{"formula": "LaZnPO", "sg": "R-3m", "xc": "PBEsol", "lattice parameter along the a axis [Å]": 3.997, "lattice constant c [Å]": 31.11}
{"formula": "Ga4Al2PAs5", "sg": "R3", "case": "Se substituting for As (site 2 of 3), 1 in 20", "xc": "GAM", "remark": "doubtful: it includes the strain energy of another functional's geometry", "ΔE_sub [eV]": 0.40}